First-principles data

* Sb2B2PAs3 (space group Cm): r²SCAN formation energy 0.09 eV/atom
* TiNbSb (space group I4/mmm): r2SCAN+rVV10 (remark: doubtful: it includes the strain energy of another functional's geometry) formation energy -0.46 eV/atom
* Ba2SnAsBi (space group Cmc21): MACE-MPA-0 (machine-learned potential) formation energy -0.77 eV/atom
* Li2MgHgF6 (space group P4/mmm): PBEsol+D3(BJ) (remark: doubtful: it includes the strain energy of another functional's geometry) formation energy -2.28 eV/atom
* Y3IrCuNiAl3 (space group P-62m): GGA-PBEsol formation energy -0.64 eV/atom
* TiAl7 intermetallic (space group Fm-3m): WC formation energy -0.15 eV/atom
* lanthanum lutetium tantalum oxide LaLu2TaO7 (space group Cmcm): SevenNet-0+D3(BJ) (machine-learned potential) formation energy -3.57 eV/atom
* nickel tin chloride NiSnCl6 (space group R-3): TPSS (remark: doubtful: it includes the strain energy of another functional's geometry) formation energy -0.75 eV/atom
* YPd2Zn intermetallic (space group P63/mmc): HSE (remark: doubtful: it includes the strain energy of another functional's geometry) formation energy -0.95 eV/atom
* V5MnFe4 intermetallic (space group P4/mmm): SevenNet-l3i5 (machine-learned potential) formation energy -0.21 eV/atom
* Pd4B (space group R-3m): GGA-PBEsol formation energy -0.14 eV/atom
* TaCoNi2Al4 intermetallic (space group P4/mmm): r²SCAN formation energy -0.44 eV/atom
* ZrGe (space group P63/mmc), started as NiAs type: LAK (remark: doubtful: it includes the strain energy of another functional's geometry) formation energy -0.55 eV/atom
* LiClF6 (space group R-3): PET-MAD-S 1.6+D3(BJ) (machine-learned potential) formation energy -1.17 eV/atom
* BaZnIn6 intermetallic (space group P4/mmm): HSE formation energy -0.27 eV/atom
* Y2Pt2In intermetallic (space group P4/mbm): SevenNet-0 (machine-learned potential) formation energy -1.12 eV/atom